Relaxed structures from a DFT study of Cl on C's site at the Si core of the basal 30° Shockley partial in SiC (P63mc)

They can include metastable forms and reference structures, such as a clean host or a free molecule. Learned potentials proposed many of the starting structures, and made any amorphous part.

The defect in the dipole's cell (C447ClSi448, net moment 1 μB), relaxed in r2SCAN:
896
Lattice="19.1785 -20.1684 -0.681 18.2296 20.1684 0.7312 0 0 12.3107" pbc="T T T"
Si 11.866 0.264 0.04
C 19.046 -2.832 0.134
Si 20.813 -2.198 0.094
C 15.386 -0.33 0.073
C 17.276 -17.955 0.205
Si 20.838 -17.333 0.204
C 20.892 -5.352 0.222
Si 19.1 -4.729 0.211
C 24.437 -2.799 0.153
Si 15.48 -2.219 0.178
C 15.554 -15.432 0.291
C 20.888 -15.444 0.255
Si 19.115 -14.809 0.265
C 19.14 -12.914 0.291
C 24.501 -12.933 0.317
Si 15.585 -12.287 0.324
Si 20.925 -12.291 0.292
C 15.591 -10.403 0.321
C 20.93 -10.4 0.3
Si 17.367 -9.772 0.297
Si 22.713 -9.766 0.323
C 12.032 -7.892 0.35
C 17.357 -7.88 0.275
C 22.702 -7.862 0.313
Si 15.579 -7.261 0.29
Si 20.915 -7.245 0.274
C 15.555 -5.376 0.26
Si 13.777 -4.756 0.303
Si 24.471 -4.707 0.276
C 13.733 -2.863 0.266
Si 10.247 -2.319 0.333
C 13.806 -12.901 0.361
C 10.257 -10.388 0.421
C 26.288 -10.415 0.397
Si 12.037 -9.773 0.371
Si 10.253 -7.284 0.412
Si 26.291 -7.252 0.403
C 10.248 -5.413 0.417
C 26.252 -5.326 0.447
Si 26.109 -2.049 0.439
Si 28.075 -9.787 0.469
C 28.079 -7.884 0.515
Si 8.479 -4.784 0.494
C 8.486 -2.907 0.535
C 31.695 -5.358 0.633
Si 29.924 -4.72 0.594
Si 8.667 0.247 0.592
C 3.226 -2.845 0.676
C 30.014 -2.811 0.723
Si 5.003 -2.221 0.655
Si 31.833 -2.188 0.765
C 5.077 -0.328 0.753
Si 3.33 0.312 0.785
C 31.908 -0.291 0.873
Si 35.436 0.324 0.859
C 3.428 2.202 0.88
Si 7.051 2.785 0.942
Si 30.179 0.371 0.96
C 8.848 2.112 0.99
C 30.213 2.256 1.038
Si 33.747 2.849 0.975
C 7.09 4.681 1
Si 5.303 5.335 0.969
Si 7.112 7.853 1.048
Si 28.484 2.978 1.137
Si 10.697 5.293 1.125
Si 32.02 5.379 1.071
C 10.691 7.205 1.132
C 28.492 4.831 1.154
Si 26.711 5.429 1.223
C 26.709 7.303 1.22
Si 12.474 7.847 1.213
Si 28.489 7.909 1.164
C 12.469 9.745 1.23
Si 24.927 10.402 1.222
C 24.93 12.282 1.22
C 24.992 2.269 1.289
Si 12.521 2.784 1.35
Si 23.212 2.875 1.344
C 12.496 4.681 1.258
C 17.862 4.727 1.348
C 23.179 4.76 1.304
Si 16.074 5.349 1.323
Si 21.4 5.377 1.328
C 16.052 7.245 1.285
C 21.383 7.268 1.302
Si 17.827 7.876 1.302
Si 23.153 7.9 1.274
C 17.82 9.765 1.295
C 23.15 9.779 1.26
Si 14.253 10.385 1.271
Si 19.599 10.4 1.292
C 14.263 12.286 1.298
C 19.609 12.292 1.303
Si 12.481 12.91 1.268
Si 17.834 12.913 1.318
Si 23.161 12.91 1.269
C 23.178 14.792 1.303
Si 21.416 15.431 1.344
Si 25.052 0.385 1.414
C 14.337 2.189 1.413
C 19.697 2.219 1.403
Si 17.91 2.839 1.41
C 17.864 14.803 1.355
Si 16.096 15.436 1.364
C 16.157 17.333 1.438
Si 17.941 17.964 1.44
C 18.046 -0.321 1.549
C 23.329 -0.29 1.486
Si 19.791 0.324 1.501
C 18.014 19.86 1.511
Si 14.445 0.298 1.588
C 19.935 -17.959 1.73
C 16.379 -2.847 1.713
C 21.711 -2.823 1.662
Si 18.132 -2.21 1.657
Si 23.47 -2.177 1.66
C 12.658 -0.352 1.686
Si 18.172 -17.327 1.751
C 18.217 -15.439 1.799
Si 16.449 -14.803 1.828
Si 21.793 -14.816 1.802
C 21.818 -12.919 1.83
Si 18.252 -12.29 1.834
C 18.258 -10.402 1.836
Si 20.037 -9.769 1.834
C 14.692 -7.881 1.839
C 20.025 -7.874 1.814
Si 18.243 -7.254 1.805
C 18.216 -5.366 1.762
C 23.571 -5.337 1.81
Si 16.433 -4.74 1.778
Si 21.771 -4.723 1.758
Si 12.822 -2.234 1.799
C 16.471 -12.912 1.854
Si 12.924 -12.272 1.91
Si 23.606 -12.298 1.853
C 12.927 -10.396 1.902
C 23.607 -10.403 1.87
Si 14.702 -9.77 1.862
Si 25.392 -9.768 1.928
C 25.384 -7.864 1.943
Si 12.912 -7.265 1.876
Si 23.596 -7.238 1.859
C 12.89 -5.38 1.859
Si 11.111 -4.758 1.938
C 11.063 -2.832 1.946
C 27.21 -2.711 1.891
Si 9.365 -9.772 1.969
C 9.363 -7.897 1.957
Si 7.591 -7.275 2.019
C 7.599 -5.4 2.044
Si 27.187 -4.663 1.954
Si 28.969 -7.234 2.061
C 28.979 -5.314 2.089
Si 5.841 -4.749 2.107
Si 7.666 -2.259 2.117
Si 32.595 -4.73 2.2
C 5.879 -2.856 2.167
Si 2.358 -2.208 2.228
Si 29.068 -2.14 2.228
C 7.827 -0.368 2.196
C 32.661 -2.829 2.294
Si 34.458 -2.201 2.307
C 2.427 -0.314 2.303
Si 0.676 0.32 2.33
Si 6.028 0.287 2.281
C 34.537 -0.304 2.391
Si 32.782 0.335 2.437
Si 27.633 0.56 2.355
C 6.127 2.173 2.449
Si 4.346 2.819 2.436
C 29.279 -0.276 2.484
C 32.852 2.224 2.511
C 4.395 4.711 2.492
Si 9.78 2.725 2.62
Si 31.1 2.87 2.581
C 9.791 4.642 2.629
C 31.128 4.756 2.617
Si 8.001 5.306 2.564
C 8.009 7.216 2.592
C 27.614 2.38 2.695
Si 29.371 5.424 2.687
C 29.377 7.3 2.695
Si 9.795 7.842 2.663
C 9.791 9.744 2.697
Si 25.845 2.945 2.797
C 25.828 4.81 2.777
Si 13.393 5.327 2.799
Si 24.05 5.408 2.827
C 13.376 7.228 2.766
C 18.719 7.257 2.846
C 24.042 7.29 2.81
Si 15.154 7.864 2.814
Si 20.491 7.888 2.839
Si 25.818 7.909 2.766
C 15.147 9.757 2.815
C 20.487 9.773 2.828
C 25.816 9.781 2.752
Si 11.571 10.387 2.759
Si 16.928 10.393 2.833
Si 22.263 10.405 2.805
C 11.575 12.298 2.794
C 22.271 12.292 2.81
Si 15.159 12.912 2.847
Si 20.5 12.915 2.843
C 11.605 2.134 2.893
C 22.34 2.241 2.898
Si 15.234 2.824 2.94
Si 20.563 2.854 2.928
C 15.188 4.713 2.862
C 20.521 4.742 2.878
Si 18.74 5.364 2.88
C 16.938 12.29 2.852
C 15.19 14.806 2.887
C 20.524 14.801 2.878
Si 18.759 15.435 2.902
C 26.031 -0.234 2.955
Si 22.412 0.347 3.003
C 17.032 2.207 2.959
C 18.809 17.329 2.965
C 15.395 -0.335 3.116
C 20.672 -0.308 3.054
Si 17.139 0.311 3.067
C 19.016 -2.835 3.206
C 24.421 -2.784 3.223
Si 15.48 -2.223 3.242
Si 20.768 -2.198 3.169
C 17.275 -17.955 3.282
Si 20.84 -17.332 3.28
C 20.889 -15.443 3.332
Si 19.116 -14.808 3.342
C 15.557 -5.376 3.334
C 20.88 -5.359 3.299
Si 19.09 -4.731 3.288
Si 24.466 -4.693 3.349
C 13.734 -2.868 3.322
Si 26.207 -2.1 3.35
Si 11.788 0.254 3.289
C 15.555 -15.432 3.368
C 13.806 -12.901 3.439
C 19.14 -12.914 3.369
C 24.5 -12.926 3.395
Si 15.585 -12.286 3.4
Si 20.925 -12.291 3.369
C 15.591 -10.403 3.396
C 20.929 -10.401 3.377
Si 12.037 -9.772 3.447
Si 17.368 -9.772 3.374
Si 22.711 -9.768 3.4
C 12.033 -7.891 3.427
C 17.358 -7.88 3.351
C 22.697 -7.87 3.389
Si 15.58 -7.261 3.367
Si 20.911 -7.249 3.351
Si 13.778 -4.758 3.375
C 10.257 -10.386 3.499
C 26.289 -10.409 3.474
Si 28.071 -9.77 3.543
Si 10.253 -7.286 3.481
Si 26.282 -7.208 3.491
C 10.247 -5.416 3.487
C 26.278 -5.285 3.478
C 28.066 -7.853 3.579
Si 8.477 -4.79 3.583
C 8.474 -2.918 3.646
Si 10.227 -2.317 3.594
C 31.673 -5.347 3.71
Si 29.888 -4.696 3.678
C 3.228 -2.844 3.748
Si 5.005 -2.221 3.725
C 29.918 -2.796 3.775
Si 31.75 -2.185 3.832
C 5.086 -0.327 3.797
Si 3.335 0.312 3.842
Si 8.593 0.262 3.841
Si 35.435 0.323 3.937
C 31.866 -0.29 3.961
Si 30.107 0.355 4.04
C 3.431 2.201 3.955
Si 7.037 2.801 4.027
Si 5.3 5.341 4.047
C 8.812 2.136 4.087
C 30.204 2.245 4.118
Si 33.746 2.85 4.052
C 7.082 4.692 4.08
Si 32.021 5.379 4.149
Si 7.113 7.857 4.126
C 10.216 -0.508 4.156
Si 28.472 2.937 4.223
C 28.486 4.811 4.234
Si 10.7 5.293 4.2
C 10.693 7.206 4.208
Si 28.488 7.912 4.243
C 24.973 2.313 4.342
C 12.502 4.685 4.329
Si 26.712 5.429 4.303
C 26.71 7.304 4.298
Si 12.474 7.85 4.29
C 12.467 9.752 4.306
C 23.15 9.781 4.338
Si 14.25 10.389 4.349
Si 24.927 10.403 4.299
C 24.931 12.284 4.296
Si 12.474 12.923 4.35
Si 23.162 12.91 4.345
Si 25.054 0.439 4.42
Si 12.535 2.794 4.421
Si 23.202 2.892 4.414
C 17.859 4.727 4.426
C 23.171 4.773 4.38
Si 16.072 5.348 4.401
Si 21.395 5.384 4.405
C 16.052 7.244 4.362
C 21.38 7.273 4.379
Si 17.826 7.877 4.38
Si 23.151 7.903 4.352
C 17.82 9.766 4.373
Si 19.598 10.4 4.37
C 14.257 12.291 4.375
C 19.609 12.293 4.381
Si 17.834 12.914 4.395
C 17.863 14.804 4.432
C 23.179 14.793 4.376
Si 16.094 15.436 4.44
Si 21.417 15.432 4.419
C 23.32 -0.276 4.528
C 14.354 2.19 4.486
C 19.693 2.22 4.483
Si 17.907 2.837 4.489
C 16.154 17.332 4.509
Si 17.939 17.964 4.515
C 18.025 -0.319 4.632
Si 19.777 0.324 4.583
C 18.014 19.86 4.59
C 21.656 -2.82 4.71
Si 18.119 -2.209 4.738
Si 23.406 -2.176 4.676
C 12.844 -0.368 4.742
Si 14.532 0.297 4.65
C 19.938 -17.96 4.807
Si 18.173 -17.328 4.827
C 18.211 -5.365 4.842
Si 21.763 -4.719 4.827
C 16.365 -2.843 4.794
C 18.218 -15.439 4.876
Si 16.449 -14.803 4.906
Si 21.791 -14.811 4.88
C 16.47 -12.911 4.932
C 21.817 -12.915 4.908
Si 18.251 -12.289 4.912
Si 23.607 -12.295 4.932
C 18.257 -10.402 4.914
C 23.609 -10.399 4.948
Si 14.707 -9.776 4.94
Si 20.036 -9.77 4.912
C 14.703 -7.893 4.917
C 20.022 -7.874 4.892
Si 18.241 -7.253 4.884
Si 23.59 -7.239 4.93
C 12.925 -5.418 4.937
C 23.563 -5.351 4.872
Si 16.427 -4.738 4.858
Si 12.869 -2.261 4.873
Si 12.924 -12.271 4.987
C 12.928 -10.394 4.979
Si 9.366 -9.768 5.048
Si 25.394 -9.759 5.002
C 9.366 -7.889 5.036
C 25.385 -7.845 5.016
Si 12.929 -7.285 4.954
Si 11.152 -4.838 5.013
C 11.164 -3.009 5.016
C 27.133 -2.689 5.014
Si 7.59 -7.277 5.098
Si 28.958 -7.217 5.142
C 7.592 -5.405 5.124
Si 27.163 -4.631 5.059
C 28.963 -5.307 5.177
Si 5.832 -4.755 5.186
C 5.846 -2.87 5.247
Si 7.603 -2.251 5.199
Si 32.592 -4.725 5.27
C 32.654 -2.828 5.343
Si 2.364 -2.209 5.304
Si 28.992 -2.145 5.333
C 7.616 -0.359 5.297
Si 34.449 -2.201 5.37
C 2.445 -0.313 5.379
Si 0.684 0.319 5.406
Si 5.931 0.303 5.373
C 29.162 -0.258 5.545
C 34.536 -0.305 5.461
Si 32.782 0.333 5.497
C 6.102 2.187 5.529
Si 4.336 2.831 5.516
C 32.851 2.223 5.585
Si 31.097 2.866 5.649
C 4.389 4.719 5.57
Si 8.003 5.307 5.64
Si 9.799 2.738 5.687
C 9.796 4.648 5.705
C 31.127 4.754 5.692
C 8.01 7.217 5.668
Si 9.794 7.846 5.738
C 27.583 2.386 5.765
Si 29.372 5.426 5.756
C 13.375 7.225 5.843
C 29.377 7.301 5.77
Si 25.817 7.911 5.844
C 9.788 9.753 5.769
C 25.817 9.784 5.83
Si 11.569 10.392 5.837
C 10.243 -0.517 5.896
C 25.873 -0.151 5.937
Si 25.825 2.951 5.867
C 15.187 4.712 5.943
C 25.819 4.816 5.856
Si 13.392 5.323 5.88
Si 24.045 5.414 5.905
C 18.719 7.258 5.924
C 24.04 7.294 5.888
Si 15.154 7.864 5.89
Si 20.491 7.89 5.918
C 15.147 9.757 5.891
C 20.487 9.774 5.906
Si 16.928 10.393 5.911
Si 22.264 10.406 5.884
C 11.569 12.303 5.872
C 16.938 12.29 5.928
C 22.272 12.294 5.888
Si 15.159 12.913 5.923
Si 20.501 12.916 5.92
C 11.637 2.152 5.952
C 17.03 2.207 6.043
C 22.347 2.245 5.975
Si 15.231 2.822 6.022
Si 20.566 2.854 6.006
C 20.521 4.743 5.956
Si 18.74 5.364 5.957
C 15.189 14.806 5.961
C 20.526 14.802 5.955
Si 18.76 15.436 5.979
C 18.812 17.33 6.04
C 20.682 -0.307 6.131
Si 22.427 0.348 6.067
Si 27.569 0.562 6.118
C 24.237 -2.823 6.201
Si 20.771 -2.198 6.245
C 15.388 -0.33 6.23
Si 11.867 0.264 6.196
Si 17.136 0.312 6.169
C 19.017 -2.834 6.287
Si 15.482 -2.219 6.336
Si 25.909 -1.986 6.289
C 17.275 -17.955 6.358
Si 20.839 -17.332 6.359
C 15.554 -15.432 6.444
C 20.888 -15.443 6.409
Si 19.115 -14.808 6.42
C 19.14 -12.914 6.446
Si 20.925 -12.291 6.448
C 17.358 -7.879 6.431
Si 15.58 -7.26 6.446
Si 20.912 -7.246 6.428
C 15.557 -5.375 6.417
C 20.881 -5.355 6.376
Si 19.091 -4.729 6.367
Si 24.442 -4.697 6.41
C 13.735 -2.863 6.423
C 13.806 -12.901 6.516
C 24.501 -12.93 6.472
Si 15.585 -12.286 6.479
C 15.591 -10.403 6.476
C 20.928 -10.401 6.455
C 26.288 -10.412 6.547
Si 12.036 -9.772 6.526
Si 17.368 -9.771 6.453
Si 22.71 -9.767 6.478
C 12.032 -7.891 6.506
C 22.696 -7.868 6.466
Si 13.777 -4.755 6.459
Si 10.248 -2.318 6.489
C 10.257 -10.388 6.577
Si 28.069 -9.771 6.619
Si 10.253 -7.284 6.568
Si 26.276 -7.199 6.577
C 10.249 -5.413 6.572
C 26.266 -5.276 6.574
Si 8.48 -4.784 6.649
C 28.064 -7.856 6.656
C 8.486 -2.907 6.691
Si 8.668 0.247 6.747
C 31.688 -5.354 6.784
Si 29.905 -4.702 6.751
C 3.227 -2.845 6.831
C 29.977 -2.803 6.839
Si 5.003 -2.222 6.811
Si 31.776 -2.194 6.887
C 5.077 -0.328 6.909
Si 3.33 0.313 6.94
C 31.888 -0.295 7.02
Si 35.432 0.323 7.009
C 3.428 2.202 7.035
Si 30.141 0.34 7.092
C 8.848 2.112 7.145
Si 7.051 2.785 7.097
Si 33.745 2.849 7.125
Si 5.304 5.336 7.124
C 30.201 2.243 7.187
C 7.09 4.682 7.155
Si 32.019 5.379 7.224
Si 7.113 7.856 7.201
Si 28.478 2.977 7.285
C 28.49 4.833 7.309
Si 10.698 5.293 7.279
C 10.692 7.205 7.283
Si 28.487 7.908 7.321
C 24.974 2.309 7.434
C 12.496 4.68 7.413
Si 26.708 5.427 7.38
C 16.052 7.245 7.439
C 26.708 7.303 7.377
Si 12.474 7.848 7.365
Si 23.152 7.902 7.431
C 12.47 9.747 7.379
C 17.821 9.765 7.45
C 23.15 9.78 7.417
Si 14.252 10.386 7.425
Si 19.598 10.4 7.448
Si 24.927 10.402 7.378
C 24.93 12.282 7.375
Si 12.481 12.918 7.426
Si 23.161 12.91 7.425
Si 25.032 0.428 7.516
Si 12.522 2.784 7.505
Si 23.205 2.891 7.497
C 17.862 4.727 7.504
C 23.171 4.772 7.459
Si 16.074 5.349 7.478
Si 21.396 5.383 7.484
C 21.38 7.272 7.457
Si 17.827 7.877 7.458
C 14.262 12.287 7.451
C 19.609 12.293 7.458
Si 17.834 12.914 7.472
C 17.863 14.804 7.508
C 23.178 14.792 7.458
Si 16.093 15.436 7.514
Si 21.416 15.431 7.499
C 23.316 -0.284 7.624
C 14.338 2.189 7.569
C 19.7 2.22 7.563
Si 17.912 2.839 7.568
C 16.15 17.333 7.578
Si 17.936 17.964 7.588
Si 23.41 -2.186 7.748
C 18.049 -0.32 7.712
Si 14.447 0.298 7.745
Si 19.795 0.324 7.664
C 18.012 19.86 7.664
C 21.66 -2.822 7.807
Si 18.135 -2.209 7.823
C 12.659 -0.352 7.842
C 19.935 -17.959 7.884
Si 18.171 -17.327 7.904
C 18.218 -5.364 7.922
Si 16.435 -4.739 7.937
Si 21.762 -4.719 7.909
C 16.382 -2.846 7.875
C 18.217 -15.439 7.954
Si 16.449 -14.803 7.982
Si 21.793 -14.817 7.957
C 16.471 -12.912 8.009
C 21.817 -12.919 7.985
Si 18.252 -12.289 7.989
Si 23.605 -12.298 8.009
C 18.258 -10.402 7.991
C 23.605 -10.404 8.025
Si 14.702 -9.77 8.017
Si 20.037 -9.768 7.99
C 14.692 -7.88 7.995
C 20.025 -7.872 7.972
Si 12.912 -7.265 8.032
Si 18.244 -7.252 7.963
Si 23.59 -7.238 8.009
C 12.891 -5.379 8.015
C 23.559 -5.343 7.954
Si 12.823 -2.234 7.955
Si 12.924 -12.273 8.065
C 12.927 -10.396 8.057
Si 9.364 -9.772 8.124
Si 25.389 -9.771 8.072
C 9.363 -7.897 8.112
C 25.375 -7.871 8.083
Si 11.112 -4.758 8.094
C 11.064 -2.832 8.102
Si 7.59 -7.275 8.174
Si 28.99 -7.255 8.213
C 7.599 -5.4 8.199
Si 27.263 -4.676 8.158
C 29.029 -5.371 8.258
Si 5.841 -4.75 8.262
Si 32.601 -4.73 8.346
C 5.878 -2.856 8.323
Si 7.666 -2.259 8.273
C 27.502 -2.912 8.397
C 32.671 -2.829 8.419
Si 2.356 -2.208 8.381
Si 29.132 -2.19 8.431
Si 34.46 -2.201 8.446
C 7.827 -0.368 8.351
Si 6.027 0.287 8.436
C 2.426 -0.314 8.457
C 34.537 -0.305 8.539
Si 0.675 0.32 8.483
Si 27.639 0.549 8.468
Si 25.993 -1.982 8.597
C 29.28 -0.293 8.649
Si 32.781 0.335 8.574
C 6.127 2.173 8.604
Si 4.346 2.819 8.591
C 4.394 4.71 8.647
C 32.851 2.224 8.66
Si 31.098 2.869 8.721
Si 8.001 5.305 8.718
C 8.009 7.215 8.745
C 27.619 2.371 8.842
Si 9.78 2.725 8.775
C 9.791 4.642 8.783
C 31.127 4.755 8.768
Si 29.37 5.422 8.841
Si 9.795 7.84 8.812
C 9.793 9.74 8.841
C 25.827 4.798 8.938
C 13.377 7.226 8.919
C 29.376 7.298 8.852
Si 25.817 7.907 8.923
C 25.816 9.78 8.908
Si 11.578 10.378 8.913
C 11.591 12.278 8.948
C 26.023 -0.173 9.044
C 11.605 2.134 9.047
Si 25.847 2.924 8.953
C 15.189 4.712 9.018
C 20.524 4.74 9.035
Si 13.394 5.326 8.954
Si 18.742 5.362 9.036
Si 24.052 5.403 8.983
C 18.72 7.256 9.002
C 24.042 7.287 8.966
Si 15.155 7.863 8.968
Si 20.492 7.887 8.996
C 15.148 9.755 8.968
C 20.487 9.772 8.984
Si 16.929 10.392 8.988
Si 22.263 10.404 8.962
C 16.94 12.289 9.006
C 22.271 12.292 8.966
Si 15.162 12.91 9
Si 20.5 12.915 8.998
C 15.195 14.804 9.039
C 20.523 14.801 9.033
C 17.033 2.207 9.116
C 22.352 2.237 9.058
Si 15.235 2.823 9.096
Si 20.571 2.851 9.087
Si 18.758 15.435 9.056
C 18.806 17.329 9.116
C 20.691 -0.307 9.221
Si 17.142 0.311 9.227
Si 22.438 0.341 9.158
C 24.406 -2.79 9.289
Si 20.795 -2.196 9.34
C 15.397 -0.334 9.274
C 17.275 -17.955 9.435
Si 20.839 -17.333 9.434
C 19.034 -2.832 9.379
Si 15.483 -2.222 9.402
Si 11.788 0.254 9.443
C 15.555 -15.432 9.522
C 20.888 -15.444 9.487
Si 19.115 -14.809 9.497
C 19.14 -12.914 9.524
C 24.498 -12.93 9.55
Si 20.925 -12.291 9.525
C 20.929 -10.4 9.533
Si 17.368 -9.772 9.53
C 17.359 -7.88 9.507
C 22.699 -7.864 9.547
Si 15.58 -7.261 9.523
Si 20.913 -7.245 9.509
C 15.558 -5.376 9.491
C 20.887 -5.353 9.462
Si 13.779 -4.758 9.531
Si 19.096 -4.728 9.45
Si 24.48 -4.691 9.47
C 13.736 -2.867 9.48
C 13.807 -12.901 9.594
Si 15.586 -12.287 9.555
C 15.591 -10.403 9.551
C 26.287 -10.416 9.625
Si 12.036 -9.773 9.602
Si 22.712 -9.768 9.557
C 12.032 -7.892 9.583
Si 10.253 -7.286 9.636
Si 26.283 -7.266 9.648
C 10.247 -5.416 9.642
C 26.252 -5.367 9.59
C 10.256 -10.387 9.655
Si 28.077 -9.792 9.691
C 28.081 -7.896 9.716
Si 8.476 -4.79 9.738
Si 10.226 -2.317 9.749
Si 29.932 -4.718 9.827
C 8.473 -2.918 9.801
C 31.704 -5.362 9.867
C 3.226 -2.844 9.902
Si 5.003 -2.221 9.88
C 30.071 -2.807 9.959
Si 31.848 -2.184 9.982
C 5.086 -0.327 9.952
Si 3.333 0.312 9.997
Si 8.593 0.262 9.996
C 31.892 -0.285 10.115
Si 35.436 0.323 10.088
C 3.43 2.201 10.11
Si 30.135 0.378 10.162
C 8.812 2.137 10.242
Si 7.037 2.801 10.182
Si 33.746 2.85 10.203
C 7.082 4.691 10.235
Si 5.3 5.339 10.202
C 10.216 -0.508 10.311
C 30.214 2.254 10.269
Si 32.021 5.379 10.301
Si 7.111 7.852 10.279
Si 28.475 2.928 10.368
C 28.486 4.803 10.391
Si 10.699 5.293 10.354
C 10.692 7.205 10.361
Si 12.475 7.844 10.444
Si 28.487 7.91 10.398
C 25.003 2.253 10.52
C 12.502 4.685 10.484
C 23.183 4.755 10.537
Si 26.712 5.419 10.458
C 16.052 7.243 10.518
C 21.384 7.267 10.535
C 26.71 7.298 10.455
Si 17.827 7.875 10.536
Si 23.154 7.899 10.508
C 12.472 9.74 10.46
C 17.82 9.764 10.528
C 23.15 9.779 10.494
Si 14.254 10.383 10.504
Si 19.599 10.399 10.526
Si 24.927 10.402 10.454
C 14.267 12.283 10.53
C 19.609 12.292 10.537
C 24.931 12.283 10.452
Si 12.486 12.908 10.504
Si 23.161 12.91 10.5
C 23.178 14.793 10.531
Si 25.124 0.35 10.597
C 14.353 2.19 10.64
C 19.698 2.218 10.641
Si 12.535 2.794 10.576
Si 17.91 2.836 10.645
Si 23.225 2.865 10.575
C 17.861 4.726 10.582
Si 16.073 5.347 10.556
Si 21.403 5.375 10.561
Si 17.835 12.913 10.55
C 17.865 14.803 10.587
Si 16.096 15.435 10.593
Si 21.415 15.432 10.574
C 23.369 -0.287 10.697
Si 19.788 0.323 10.742
C 16.154 17.332 10.66
Si 17.939 17.963 10.668
C 18.014 19.859 10.744
Si 23.53 -2.167 10.833
C 18.033 -0.318 10.791
Si 14.53 0.297 10.806
C 21.746 -2.815 10.889
Si 18.131 -2.208 10.901
C 12.842 -0.367 10.897
C 19.937 -17.96 10.962
Si 18.172 -17.328 10.982
C 18.217 -15.439 11.032
Si 21.789 -14.814 11.035
C 20.025 -7.873 11.05
Si 18.242 -7.253 11.04
C 18.215 -5.365 11
C 23.589 -5.324 11.033
Si 16.43 -4.737 11.015
Si 21.785 -4.714 10.986
C 16.373 -2.842 10.954
Si 12.867 -2.261 11.028
Si 16.448 -14.804 11.061
C 16.47 -12.911 11.087
C 21.814 -12.919 11.063
Si 12.925 -12.272 11.142
Si 18.252 -12.289 11.067
Si 23.603 -12.302 11.087
C 12.928 -10.395 11.134
C 18.257 -10.402 11.069
C 23.603 -10.41 11.104
Si 14.706 -9.776 11.095
Si 20.037 -9.769 11.068
C 14.703 -7.894 11.072
Si 12.928 -7.286 11.109
Si 23.596 -7.236 11.088
C 12.924 -5.419 11.092
Cl 27.281 -2.701 11.101
Si 9.366 -9.768 11.202
Si 25.387 -9.781 11.158
C 9.365 -7.889 11.191
C 25.368 -7.884 11.171
Si 27.19 -5.279 11.186
Si 11.152 -4.838 11.168
C 11.163 -3.009 11.17
Si 7.589 -7.277 11.253
Si 28.963 -7.271 11.289
C 7.591 -5.405 11.279
C 29.04 -5.352 11.334
Si 5.831 -4.755 11.341
Si 32.609 -4.731 11.428
C 5.846 -2.87 11.402
Si 7.603 -2.251 11.354
C 32.693 -2.829 11.521
Si 2.363 -2.209 11.46
Si 34.475 -2.201 11.536
Si 29.397 -2.064 11.502
C 7.615 -0.359 11.452
C 2.445 -0.313 11.534
Si 5.931 0.303 11.528
C 34.547 -0.304 11.619
Si 0.683 0.318 11.562
C 29.231 -0.237 11.712
Si 32.798 0.339 11.652
C 6.102 2.187 11.684
C 32.856 2.226 11.742
Si 4.335 2.83 11.671
C 4.388 4.718 11.726
Si 9.799 2.738 11.843
Si 31.105 2.873 11.802
C 31.13 4.757 11.847
Si 8.002 5.306 11.796
C 8.009 7.215 11.824
C 27.601 2.362 11.924
C 9.797 4.649 11.86
Si 29.373 5.424 11.91
C 29.378 7.299 11.925
Si 9.795 7.839 11.894
C 9.792 9.741 11.926
Si 25.84 2.927 12.027
C 25.825 4.797 12.015
Si 13.391 5.322 12.035
C 13.375 7.224 12
C 24.043 7.286 12.044
Si 15.154 7.862 12.047
Si 25.818 7.909 11.999
C 15.148 9.754 12.048
C 25.816 9.782 11.985
Si 11.578 10.377 11.991
Si 22.264 10.405 12.039
C 11.585 12.277 12.026
C 22.272 12.293 12.043
C 10.243 -0.517 12.051
C 11.636 2.152 12.107
C 22.357 2.231 12.133
C 15.187 4.711 12.099
C 20.526 4.738 12.111
Si 18.743 5.362 12.113
Si 24.052 5.402 12.06
C 18.721 7.256 12.079
Si 20.493 7.886 12.073
C 20.488 9.771 12.061
Si 16.929 10.391 12.066
C 16.941 12.288 12.085
Si 15.164 12.909 12.079
Si 20.5 12.916 12.076
C 15.199 14.802 12.12
C 20.525 14.802 12.111
Si 18.759 15.436 12.135
C 25.96 -0.276 12.184
Si 22.451 0.336 12.226
C 17.029 2.207 12.197
Si 15.23 2.822 12.176
Si 20.573 2.849 12.162
C 18.809 17.331 12.197
C 20.701 -0.309 12.288
Si 17.135 0.313 12.321
Si 27.611 0.55 12.308
